r²SCAN ΔSCF on r²SCAN+rVV10 geometries predicts that a surface Hf atom (bonded to 6 O, and to C of the adsorbate; 1.6 Å below the adsorbate-free surface's top heavy atom) beside intact adsorbed RuCp2 on hydroxyl-covered monoclinic HfO2(-111) with OH densities of 2.3 nm⁻² (terminal) and 2.3 nm⁻² (bridging) (coverage 0.76 per nm²) (remark: its lab check passed, but had no case like this; less sure, as electrons probably drifted into a level that the hole pulls down; less sure for a transition metal in a compound) has a Hf 4f7/2 binding energy shift relative to the substrate peak of 0.21 eV and a final-state contribution to the Hf 4f7/2 core-level shift relative to the substrate peak of -0.03 eV.